Simulation summary

Formula  Symmetry  System  Functional  Result
NiCo2RuGe2  P3m1, trigonal  -  LDA  lowest Γ-point phonon frequency excluding acoustic modes (imaginary reported as negative) 108.4 1/cm
cubic calcium titanate  Pm-3m, cubic  -  TASK  median optical transition energy E_med 7.058 eV
Ga3Rh4Sc  R-3m, rhombohedral  -  PBEsol  electronic DOS in a window of about ±0.2 eV centered on the Fermi energy 0.304 states/eV per atom; Voigt–Reuss–Hill shear modulus 79.99 GPa; E_Hill 211.5 GPa; elastic stiffness coefficient c11 307.8 GPa; elastic stiffness coefficient c12 149.8 GPa; elastic stiffness coefficient c13 132.8 GPa
AlAgSiTe4  I-4, tetragonal  uniaxially strained by +1.6% along [001]  LDA  orientationally averaged effective hole mass (harmonic average) 0.285 m₀
SnPbSeTe  P4mm, tetragonal  uniaxially strained by -1.5% along [001]  PBEsol  a 4.392 Å; unit-cell edge length c 12.28 Å; ρ_calc 7.468 g cm⁻³; mean NN distance 3.002 Å; distance from selenium to the closest atom in its first coordination shell 2.958 Å; longest Se–X distance (X = first-shell neighbor) 3.106 Å
LuY2La3O9  P3m1, trigonal  -1.5% equibiaxial strain in (10-10)  HSE06+BSE  BSE refractive index at 589 nm 2.159
PtHfS3Te  P3m1, trigonal  -  LAK  electron effective mass m* 0.67 m₀
SrCa3Ni4  P3m1  -  PBEsol  electronic DOS in a window of about ±0.2 eV centered on the Fermi energy 0.776 states/eV per atom; highest spin moment of any atom 0.120 μB